Calculated properties

Lu3In5 (Cmcm), (110) surface; GGA-PBE; work function 3.95 eV
WAlGaO$_6$ (P312); r2SCAN+rVV10; volume 9.6 Å³/atom
aluminum nitride (Fm-3m); r2SCAN+rVV10; density 4.15 g/cm³; energy above competing phases 147 meV/atom; cohesive energy 5.80 eV/atom [expt.: AlN (P63mc): cohesive energy = 267 kcal/mol (four-coordinate structure); AlN (wurtzite, P63mc): density = 3.3 g/cm³ (298 K)]
orthorhombic DyCo2RuB2 (Cmmm); r²SCAN; density 9.67 g/cm³; energy above competing phases 22 meV/atom; states at Fermi level 0.50 per eV per atom
Be3HCO3(OH) (P1); r²SCAN; electronic permittivity by r2SCAN 2.92
LaSb$_2$O$_4$Cl (P4/mmm); LDA; binding energy of a hydrogen-like donor 1.92 meV; orbital radius of a hydrogen-like donor 76.4 Å; static permittivity that screens a point charge 51.5
indium monotelluride (Fm-3m), (311)-oriented surface; GGA-PBE; work function 4.40 eV
aluminum monoxycarbide (Pmc2$_1$); r2SCAN+rVV10; calculated band gap 2.98 eV